Calculations on Au3La2Ge (space group Pmm2, No. 25) with r²SCAN yield a real part of the relative permittivity at 633 nm of -2.5 and an imaginary part of the relative permittivity at 633 nm of 14.
Calculations on Fe3PaB (space group Pm-3m, No. 221) with r²SCAN yield a real part of the relative permittivity at 633 nm of 15 and an imaginary part of the relative permittivity at 633 nm of 25.